Calculated properties

r2SCAN run on MnMoN2 (space group No. 194) finished: density = 7.44 g/cm³, energy above competing phases = -54 meV/atom, cohesive energy = 5.25 eV/atom
r2SCAN run on LiSrAs (space group P-6m2) finished: calculated least direct gap = 1.34 eV
r2SCAN run on BaTaNbO6 (space group Pmc21) finished: calculated band gap = 3.16 eV
r2SCAN run on PbLuInS4 (space group No. 62) finished: volume = 23.0 Å³ per atom